According to rev-vdW-DF2, CCCCC on the (111) surface of rhodium has a shortest bond from adsorbate C to surface Rh of 2.01 Å and a longest C-C bond length within the adsorbate of 1.37 Å.